{"compound": "amorphous HfO2 with 6.7 OH per nm²", "system": "reaction Hf(NMe2)4 → HfC8H24N4(H)* (in which the surface's O-H bond parts, with what it took from the surface in brackets; Hf(NMe2)4 = tetrakis(dimethylamido)hafnium) at a full inhibitor layer of imidazole (bound by imidazole + OH* → C3H3N2* + H2O; 3.3 per nm²), 1.19 nm² cell", "method": "ωB97M-V//r2SCAN+rVV10", "remark": "not checked against measurements; from a constrained structure, not a true saddle; one patch of a glass that a learned potential made; the true top may be higher", "TS energy relative to separated reactants [eV]": -1.26}